Calculations on an O atom (bonded to 3 In and 1 Ga; 2.95 Å from the defect) at an O vacancy holding one H (charge -1; as H on metal; the missing O was bonded to 2 Ga and 2 Zn; nearest metals Zn at 1.3 Å, Zn at 1.6 Å, Ga at 2.3 Å, In at 2.8 Å and Ga at 3.2 Å) in InGaZnO4 quenched into the amorphous state at 3 K ps⁻¹ with r2SCAN (remark: such values missed their lab check; a learned potential made the glass; it may ionize in a larger cell; metals trap two of the electrons, and in HSE06 such forms are almost never as stable as charge +1) yield a quadrupole coupling C_Q of ¹⁷O of -2.54 MHz and a field-gradient asymmetry η of 0.77.